Formula	Symmetry	Case	Theory	LDA energy relative to the mixture of competing phases [meV atom⁻¹]
Sr2Rh12Si7	P-6	compare: mixture	LDA against the same mixture relaxed again	-3